## Li3Y2USe6 [C2/m]
r2SCAN results
avg. Bader charge (Li): 0.91 e
avg. Bader charge (Y): 1.95 e
avg. Bader charge (U): 1.83 e
avg. Bader charge (Se): -1.41 e